{"compound": "In3As2Sb", "space_group": "Imm2", "system": "-1% uniaxial strain along [100]", "method": "DFT-PBE", "total energy per atom referenced to zero strain [meV per atom]": 0.631, "uniaxial stress σ (positive in tension) [GPa]": -0.632}
{"compound": "B27-titanium monoboride", "system": "-1% isotropic strain within the (001) plane", "method": "PET-MAD-S 1.6 (machine-learned potential)", "total energy per atom referenced to zero strain [meV per atom]": 2.810, "average in-plane normal stress (+ tensile, − compressive) [GPa]": -4.303}
{"compound": "Fe8PtNi3", "space_group": "P-3m1", "system": "-0.75% uniaxial strain along [0001]", "method": "EAM (force field)", "total energy per atom referenced to zero strain [meV per atom]": 0.480, "uniaxial stress σ (positive in tension) [GPa]": -1.775}
{"compound": "InGa₂N₃", "space_group": "#8", "system": "-1% isotropic strain within the (100) plane", "method": "PET-OMAD-S+D3(BJ) (machine-learned potential)", "total energy per atom referenced to zero strain [meV per atom]": 2.740, "average in-plane normal stress (+ tensile, − compressive) [GPa]": -3.595}
{"compound": "ordered W₀.₅Mo₀.₅Si₂", "space_group": "#3", "system": "-1.6% isotropic strain within the (001) plane", "method": "DFT-PBEsol", "total energy per atom referenced to zero strain [meV per atom]": 11.72, "average in-plane normal stress (+ tensile, − compressive) [GPa]": -8.937}
{"compound": "ordered Hf₀.₅Ti₀.₅O₂", "space_group": "#119", "system": "under uniaxial strain of -1% in the [001] direction", "method": "DFT-PBE", "total energy per atom referenced to zero strain [meV per atom]": 0.603, "uniaxial stress σ (positive in tension) [GPa]": -1.291}
{"compound": "fluorite-type Al2Cu", "space_group": "Fm-3m", "system": "-3% biaxial strain in the (001) plane", "method": "EAM (force field)", "total energy per atom referenced to zero strain [meV per atom]": 25.61, "average in-plane normal stress (+ tensile, − compressive) [GPa]": -8.585}
{"compound": "LaBi₂", "space_group": "#64", "system": "-1% isotropic strain within the (010) plane", "method": "PET-OMat-S (machine-learned potential)", "total energy per atom referenced to zero strain [meV per atom]": 2.314, "average in-plane normal stress (+ tensile, − compressive) [GPa]": -1.114}
{"compound": "ordered W₀.₅Mo₀.₅Se₂", "space_group": "#11", "system": "under uniaxial strain of +2.4% in the [100] direction", "method": "r2SCAN+rVV10", "total energy per atom referenced to zero strain [meV per atom]": 7.048, "uniaxial stress σ (positive in tension) [GPa]": 4.450}
{"compound": "HfMoS₄", "space_group": "#187", "system": "-1% isotropic strain within the (0001) plane", "method": "PBE+D3(BJ)", "total energy per atom referenced to zero strain [meV per atom]": 3.086, "average in-plane normal stress (+ tensile, − compressive) [GPa]": -2.455}
{"compound": "rocksalt indium nitride", "system": "-1.5% isotropic strain within the (001) plane", "method": "DFT-PBEsol", "total energy per atom referenced to zero strain [meV per atom]": 5.884, "average in-plane normal stress (+ tensile, − compressive) [GPa]": -5.005}
{"compound": "YLuAl₂O₆", "space_group": "#164", "system": "-3.6% isotropic strain within the (0001) plane", "method": "MACE-MPA-0 (machine-learned potential)", "total energy per atom referenced to zero strain [meV per atom]": 21.79, "average in-plane normal stress (+ tensile, − compressive) [GPa]": -8.826}